LDA on r2SCAN+rVV10 geometries run on unsupported w-GaN(0001) film (P6_3mc, 7 cation layers), 2×2 cell, with 3 × (OH⁻ added on the positive face and H⁺ added on the negative face), doped with 1 In for Ga per 35 Å² cell, dopants in the middle layers (remark: not checked against measurements) finished: solution energy (taking up wurtzite InN and giving off wurtzite GaN) = 0.375 eV per In
PBEsol on r2SCAN+rVV10 geometries run on unsupported w-AlN(10-10) film (P6_3mc, 6 cation layers), 3×2 cell, bare, doped with 1 In for Al per 92 Å² cell, dopants in the middle layers (remark: not checked against measurements) finished: solution energy (taking up wurtzite InN and giving off wurtzite AlN) = 0.588 eV per In, magnitude of the change on doping in the vacuum-level step = 0.04 eV
r2SCAN on r2SCAN+rVV10 geometries run on free-standing rutile (P42/mnm) SnO2(110) slab with 6 cation layers, 2×1 cell, bare, doped with 2 In for Sn and 1 O vacancy per 43 Å² cell, dopants in the second cation layer (remark: not checked against measurements) finished: solution energy (taking up bixbyite In2O3 and giving off rutile SnO2) = 1.079 eV per In, change on doping in the vacuum-level step (face near the dopants minus far face) = -0.03 eV